| Crystal | Space group | System | Method | Remark | Result |
|---|---|---|---|---|---|
| silicon (001) (clean, 2x1 reconstruction) | - | band of the Si-H stretch of SiH bonded to two Cl and Ge (one mode per cell) at the reacting site after the step SiH2Cl2(g) → SiHCl2* + H* (at the two atoms of one dimer (bare Si and bare Ge)), computational cell 2.4 nm² in area | r2SCAN+rVV10 | not checked against measurements; this method's intensities are noisy on Si and Ge, and weak ones by twofold or more; the product may have lower forms | integrated IR absorption intensity per cell, polarised along the surface normal 0.3 km/mol |
| fragmentation of adsorbed Mo(OH)Cl₄ into MoCl₄ and OH adspecies on Si-terminated Mo₃Si(110) | - | - | harmonic transition-state theory on RPBE//rev-vdW-DF2 | - | 200 °C forward rate constant, log10(k/s⁻¹) 10.6; 300 °C forward rate constant, log10(k/s⁻¹) 11.0; 400 °C forward rate constant, log10(k/s⁻¹) 11.3; log10 k_b (s⁻¹ per site, unit coverages) at 300 °C 8.6 |
| wurtzite Al₀.₆₇Sc₀.₃₃N co-doped with Ca (2.08% of cation sites) and Hf (2.08% of cation sites) | - | σ = 0, monodomain, single SQS configuration, Al₃₀Sc₁₆HfCaN₄₈ | LDA | not checked against measurements | elastic stiffness coefficient c11 (Voigt notation) 299 GPa; elastic stiffness coefficient c12 (Voigt notation) 158 GPa; elastic stiffness coefficient c13 (Voigt notation) 141 GPa; elastic stiffness coefficient c33 (Voigt notation) 176 GPa; elastic stiffness coefficient c44 (Voigt notation) 101 GPa |
| gaseous InMe2Br⁻ | - | doublet, anion of: bromodimethylindium | ωB97X-D3(BJ) | - | distance between the central In atom and a coordinating C atom 2.211 Å; In–Br interatomic distance 2.655 Å; bond angle ∠(Br–In–C) 102 degrees; ∠C–In–C 113 degrees |
| YIr₂Si₂ | I4/mmm | - | r2SCAN | not checked against measurements | a-axis Drude plasma energy squared 14.9 eV²; squared Drude plasma frequency (ħω_p)² along c 30.4 eV² |
| amorphous 1:3:2 indium-gallium-zinc oxide | - | Zn atom (bonded to 4 O; 3.83 Å from the defect) at an O vacancy (charge 0; the missing O was bonded to 1 In, 1 Ga and 2 Zn; nearest metals Ga at 1.4 Å, Zn at 1.4 Å, In at 2.5 Å, Zn at 2.7 Å and Zn at 3.4 Å) | HSE06 on r2SCAN geometries | such values missed their lab check; a learned potential made the glass | QCC C_Q for Zn-67 9.6 MHz |
| clean NiSi(010) surface (indexed in Pnma with b as the shortest axis) | - | surface Ni atom (bonded to 4 Si, and to Br of the adsorbate; 0.2 Å above the adsorbate-free surface's top heavy atom) beside intact adsorbed HBr, surface coverage 0.89 nm⁻² | PBEsol ΔSCF on r2SCAN+rVV10 geometries | its lab check passed, but had no case like this; the thin slab distorts; the surface is metastable, as it has a lower form; its calibration, in a metal, may not carry over; at best metastable, as a reacted form is lower | Ni 2p3/2 core-level binding energy relative to E_F (calibrated against one experimental peak) 852.85 eV |
| Ir(111)-(2×2) with 0.25 ML of O in fcc sites | - | surface Ir atom (bonded to 9 Ir, and to F of the adsorbate; 1.2 Å below the adsorbate-free surface's top heavy atom) beside intact adsorbed ClF3, surface coverage 0.98 nm⁻² | r2SCAN ΔSCF on r2SCAN+rVV10 geometries | its lab check passed, but had no case like this; partly dissociated, with a bond stretched by over 18%; at best metastable, as a reacted form is lower | Ir 4f7/2 core-level binding energy relative to E_F (calibrated against one experimental peak) 60.60 eV; binding energy offset of the iridium 4f7/2 photoemission peak from the substrate's own peak -0.21 eV; Ir 4f7/2 BE shift from the substrate line (initial-state part only) -0.23 eV; Ir 4f7/2 final-state shift vs. the substrate line 0.02 eV |
| P21/c-phase Hf₀.₅Zr₀.₅O₂ with 6.25% of the cation sites taken by La and 3.12% of the anion sites taken by F | - | σ = 0, single SQS configuration, Hf₁₅Zr₁₅La₂O₆₂F₂ | r2SCAN | not checked against measurements | computed VBM–CBM gap (counting any defect levels) 4.42 eV |
| α-cristobalite SiO2(101) with 4.9 single silanols per nm² | - | reaction O-Hf(NEt2)3* + H2S → O-Hf(NEt2)2(SH)* + HNEt2 (co-reactant's ligand exchange; following O-H* + Hf(NEt2)4 → O-Hf(NEt2)3* + HNEt2; the grafted Hf is bonded to one O and one OH of the surface), 1.63 nm² cell | r2SCAN+rVV10 | this method missed its lab check on barriers; a higher saddle may lie on the way; a lower path may exist | activation barrier relative to the adsorbed state 0.82 eV; saddle-point energy relative to the separated reactants 0.35 eV; reverse barrier height with respect to the products in their adsorbed state 1.08 eV |
| the reaction MoOCl4* → MoOCl3* + Cl* on Mo(110) precovered with 5.3 O per nm² | - | 1.12 nm² cell | harmonic transition-state theory on optB88-vdW//rev-vdW-DF2 | the same calculation in rev-vdW-DF2 missed its lab check on clean surfaces' barriers; the layer rearranges into a higher form than its reference, and a lower one may exist; an adsorbed state may be short-lived; it may split as it lands | 200 °C forward rate constant, log10(k/s⁻¹) 12.2; 300 °C forward rate constant, log10(k/s⁻¹) 12.3; 400 °C forward rate constant, log10(k/s⁻¹) 12.3 |
| gaseous TiOBr2⁻ | - | doublet, anion of: dibromooxotitanium | ωB97X-D3(BJ) | - | zero-point energy correction 0.119 eV |
| o-hafnium dioxide | Pca2₁ | nitrogen interstitial | DD-RSH-CAM | a lower state may be missing; this method missed its lab check | (0/+1) thermodynamic transition level above the valence band edge 2.85 eV; (0/+1) thermodynamic transition level below the conduction band edge 4.26 eV; (−1/0) thermodynamic transition level above the valence band edge 3.47 eV; (−1/0) thermodynamic transition level below the conduction band edge 3.63 eV; (−3/−1) thermodynamic transition level above the valence band edge 4.25 eV; (−3/−1) thermodynamic transition level below the conduction band edge 2.85 eV |
| amorphous 2:1:2 indium-gallium-zinc oxide | - | Ga atom (with a share of the trapped electrons; neighbours O at 1.90, 1.93, 1.93 and 2.11 Å; nearest metal Zn at 2.52 Å; 1.67 Å from the defect) at an O vacancy (charge 0; the missing O was bonded to 1 In, 1 Ga and 2 Zn; nearest metals Zn at 1.5 Å, Ga at 1.7 Å, In at 1.9 Å, Zn at 2.6 Å and Zn at 3.6 Å) | r2SCAN ΔSCF | not checked against measurements; a learned potential made the glass | Ga 2p chemical shift in binding energy, referenced to the average of all Ga sites in the defect-free film -0.22 eV |
| a regular Al-O bond near the interface of amorphous Al2O3 on amorphous InGaZn4O7 | - | 1.3 Å into the amorphous Al2O3 from interface 2, total charge 0, reaction: Al-O + H2 → Al-H + H-O | HSE06 + transition-state theory with a kT/h prefactor | one path at one site in one model; more than one step, with one saddle converged; not checked against measurements | lg(k_f/s⁻¹), ZPE-corrected, at 125 °C -17.8; lg(k_f/s⁻¹), ZPE-corrected, at 400 °C -5.0; log10 of the ZPE-corrected reverse rate constant in s⁻¹ at 125 °C 7.8; log10 of the ZPE-corrected reverse rate constant in s⁻¹ at 400 °C 10.1 |
| Si-doped Σ3 (111)[11̄0] coherent twin grain boundary of fcc Cu | - | Cu-site substitution, solute areal density 3.01 nm⁻² | PBEsol + Landauer transport | the same calculation in r2SCAN missed its lab check on pure metals' clean boundaries; the solute hardly binds there; the solute's site lies off the boundary plane; may not be converged | increase in resistance-area product over the clean boundary 0.0978 fΩ m²; resistance–area product (RA) 0.124 fΩ m²; mean reflection coefficient for electrons 12.2 %; ballistic Landauer conductance per unit area 0.9786 ×10¹⁵ S/m² |
| Si₀.₅Ge₀.₅(100)-(2×1), with one Cl on each dimer atom | - | etch step (*Ge)(*GeCl)(*Si)SiCl + H(g) → (*Ge)(*Si)SiHCl + *GeCl• (H• breaking the Si-Ge dimer bond, from the Si side), periodic surface cell, 1.22 nm² in area | HSE06-D3(BJ)//r2SCAN+rVV10 | not checked against measurements; one random arrangement of the alloy | energy of the product relative to the separated reactants -1.30 eV; reaction energy from the separated reactants to the product, at the best site found -1.44 eV |
| TiSi2 | Fddd | Fe on Ti's site | r2SCAN | - | Fe Bader charge 0.11 e; local magnetic moment on Fe 1.97 μ_B; relaxation volume -6.5 Å^3; closest Fe-Si contact 2.49 Å; closest Fe-Ti contact 3.20 Å |
| Cr single atom on a free-standing 1H-WSe₂ monolayer with a single O-for-Se substitution in the top Se layer | - | binding site reached from above, in-plane periodic sheet, 81 atoms per cell excluding the adatom | r2SCAN+rVV10 | - | highest occupied eigenvalue aligned to the electrostatic vacuum potential on the atom's side -4.04 eV; energy of the lowest unoccupied state referenced to the atom-side vacuum level -3.74 eV |
| amorphous In-Ga-Zn oxide (In:Ga:Zn = 5:1:6) | - | Zn atom (bonded to 4 O; 3.47 Å from the defect) at interstitial H (charge -1; as a hydroxyl; nearest metals Zn at 2.3 Å, Zn at 2.4 Å, In at 2.7 Å, In at 2.7 Å and In at 3.1 Å) | HSE06 on r2SCAN geometries | such values missed their lab check; a learned potential made the glass; metals trap two of the electrons, and in HSE06 such forms are almost never as stable as charge +1; includes a lasting rearrangement of the glass | QCC C_Q for Zn-67 20.0 MHz |
| underdense amorphous InGaZnO₄ of density 5.53 g/cm³ | - | O atom (bonded to 1 Ga and 2 Zn; 3.95 Å from the defect) at interstitial H (charge +1; as a hydroxyl; nearest metals Ga at 2.3 Å, Ga at 2.3 Å, Zn at 2.5 Å, In at 2.9 Å and In at 3.0 Å) | HSE06 on r2SCAN geometries | such values missed their lab check; a learned potential made the glass; includes a lasting rearrangement of the glass | C_Q(¹⁷O) 5.32 MHz |
| a regular O atom near the interface of amorphous Al2O3 on amorphous InGa3Zn2O8 | - | 0.4 Å into the amorphous Al2O3 from interface 2, total charge +1, reaction: O-H → H on another O, sought towards the channel's middle | r2SCAN | one path at one site in one model; not checked against measurements | reverse activation energy 0.90 eV |
| slab model of the tetragonal Hf₀.₅Zr₀.₅O₂ (101) surface (P42/nmc, free-standing, 3 cation layers) | - | orientation given in the axes of a 3.6 × 3.6 × 5.2 Å cell, Hf planes alternating with Zr planes, both faces clean | HSE06 on r2SCAN+rVV10 geometries | this method missed its lab check; it may have no barrier to the lower form; only metastable; the k-mesh can miss a band edge | ionization energy (IE) from the bulk VBM to the higher of the two faces' vacuum levels 8.33 eV; ionization energy (IE) from the bulk VBM to the lower of the two faces' vacuum levels 8.30 eV |
| the gas-phase dissociation Ta(SH)⁻ → Ta⁻ + SH | - | - | ωB97M-V//ωB97X-D3(BJ) | not checked against measurements; an atom's spin-orbit lowering may be too small | reaction energy for dissociation at 0 K 4.36 eV |
| a-SiC:H (42 at.% H, Si₄₀C₄₄H₆₀) | - | reaction Si-H + H2 → Si-H + H2 of one molecule with one Si-H bond, single 1.48 Å bond chosen as typical, d(Si–H) = 1.48 Å and d(Si–C) = 1.84, 1.88, 1.95 Å at the attacked Si, leaving H coordinated to 1 Si | r2SCAN+rVV10 | the glass is a bond-switching model; other bonds change too | ZPE(TS) − ZPE(free gas) − ZPE(empty glass) 0.11 eV |
| gaseous CaMe2 | - | name: dimethylcalcium | B2GP-PLYP-D3(BJ)//ωB97X-D3(BJ) | not checked against measurements | vertical ionisation energy (VIE) 7.31 eV; AIE 6.97 eV; vertical electron affinity (VEA) 0.50 eV; AEA 0.65 eV; VDE (anion) 0.71 eV |
| aqueous conversion of [Mg(NH3)(OH)(H2O)4]⁺ (octahedral, singlet) to [Mg(NH3)(OH)(H2O)2]⁺ (tetrahedral, singlet) | - | water gained or lost referenced to the liquid | ωB97M-V/SMD//B3LYP-D4 with no outer waters | not checked against measurements | ΔG⦵ at 25 °C 18.5 kJ/mol |
| gaseous Ti(NMe2) | - | name: (dimethylamido)titanium | PBE0-D3(BJ)//ωB97X-D3(BJ) | the doublet is spin-contaminated, so the true gap may differ much; a ground state's spin is unsure | doublet-state electronic energy with respect to the quartet state 0.38 eV |
| the gas-phase reaction HfCl → Hf + Cl | - | - | ωB97M-V//PBE0-D3(BJ) | not checked against measurements; spin-orbit coupling is treated only roughly | DH_298 (bond dissociation enthalpy) 470.3 kJ/mol; G(products) − G(reactants) at 298 K and 1 bar 442 kJ/mol; G(products) − G(reactants) at 500 K and 1 bar 422 kJ/mol; G(products) − G(reactants) at 700 K and 1 bar 402 kJ/mol |
| the gas-phase reaction SiH3(NH2) → SiH2 + NH3 | - | - | PBE0-D3(BJ) | - | magnitude of the imaginary frequency at the transition state 1600 cm-1; breaking Si-H bond length in the transition state 1.619 Å; breaking Si-N bond length in the transition state 1.887 Å; d(N-H) of the forming bond in the transition state 1.362 Å |
| amorphous In-Zn oxide (In:Zn = 1:1) | - | Zn atom (neighbours O at 1.97, 1.97, 2.03 and 2.09 Å; H at 1.82 Å; nearest metal In at 2.90 Å; 1.82 Å from the defect) at interstitial H (charge 0; as H on metal; nearest metals Zn at 1.8 Å, Zn at 1.8 Å, Zn at 2.9 Å, Zn at 3.1 Å and In at 3.6 Å) | r2SCAN | a learned potential made the glass; the isotropic part lacks core polarization; this form is never the stable one in HSE06 | ⁶⁷Zn isotropic hyperfine parameter A_iso -46.0 MHz; smallest-magnitude principal component of the zinc-67 hyperfine interaction -32.0 MHz; intermediate-magnitude principal value of the ⁶⁷Zn hyperfine tensor -49.9 MHz; principal value of A(⁶⁷Zn) with the largest magnitude -56.1 MHz |
| the Σ5 (210)[001] symmetric tilt grain boundary in bcc W | - | - | r2SCAN + Landauer transport | this method missed its lab check; may not be converged | resistance–area product (RA) 1.41 fΩ m²; mean reflection coefficient for electrons 54.6 %; ballistic Landauer conductance per unit area 0.3872 ×10¹⁵ S/m² |